- GaSi3Se (space group R3m): the study of doping limits (r2SCAN+rVV10, against HSE06's band edges) p-type doping limit relative to the valence band maximum -0.65 eV, depth of the n-type pinning level below the bottom of the conduction band -0.27 eV
- Mg14CuCaO16 (space group Pmmm): r2SCAN+U+rVV10 formation energy from the elements -2.9 eV atom⁻¹
- AuMnB (space group Cmcm): r2SCAN incompressibility 151 GPa
- AlLaTe (space group Cmcm): r2SCAN+rVV10 formation energy from the elements -1.1 eV atom⁻¹
- PbInRh2 (space group Fm-3m), (100) surface plane: RPBE CO adsorption energy (RPBE) -1.14 eV
- V2Ca3H4Si2O8 (space group P-1): r2SCAN largest atomic magnetic moment 1.33 μB, μ_0M 0.00 T, magnetic energy difference ΔE = E_other − E_FM (lowest-energy other order) -12 meV per magnetic atom
- Bi7Cs3O9Te3 (space group P-3): r2SCAN density ρ 6.11 g/cm3, energy relative to competing phases 25 meV atom⁻¹, crystal binding energy relative to isolated atoms 3.46 eV atom⁻¹
- AgThAsO (space group P4/nmm): HSE06 theoretical VBM–CBM gap 0.4 eV
- Bi2CdO6 (space group P321): HSE06 theoretical minimum direct energy gap 0.96 eV
- 2H-tantalum(IV) selenide (space group P63/mmc): r2SCAN+rVV10 density ρ 8.35 g/cm3, energy relative to competing phases -72 meV atom⁻¹; vs experiment: density = 8.66 g/cm³ (2H)
- ordered Zr0.75Ti0.25O2 (space group I-42m): PBEsol formation energy from the elements -3.4 eV atom⁻¹
- Si2S3Cl2 (space group C2/m): HSE06 theoretical VBM–CBM gap 4.6 eV
- Be3CdSe4 (space group P21): HSE06 theoretical VBM–CBM gap 3.7 eV
- layered perovskite MoSr2O4 (space group I4/mmm): r2SCAN incompressibility 145 GPa
- Cu2LaLiSe3 (space group Pnma), (121) surface plane: r2SCAN+rVV10 γ_surf 0.7 J/m²
- Th4AgHg (space group I422), (332) surface: r2SCAN+rVV10 γ_surf 1.4 J/m²
- Ta3Bi2Tl2CsO12 (space group R-3m): r2SCAN volume per atom 19 Å³ per atom
- CdAg4Ge2S7 (space group Cc): r2SCAN incompressibility 53 GPa
- Ta7Hg2C6 (space group P-3m1): r2SCAN formation energy from the elements -0.5 eV atom⁻¹
- ordered PdGe0.5Si0.5 (space group P21/m): r2SCAN magnetic moment per atom 0.0 μB per atom
- In2NaK4CsNHS5 (space group P1): r2SCAN+rVV10 volume per atom 27 Å³ per atom
- HfGe7O16 (space group P2), (102) surface plane: r2SCAN γ_surf 1.0 J/m²
- CsTa14Si14N35 (space group P-6), (0001) surface, slab: large: RPBE OH adsorption energy (RPBE) 0.51 eV, H2O adsorption energy (RPBE) -0.51 eV, DFT-RPBE adsorption energy of OH relative to that of H2O 1.02 eV
- K2CuNiO4 (space group Pmn21): r2SCAN+U incompressibility 41 GPa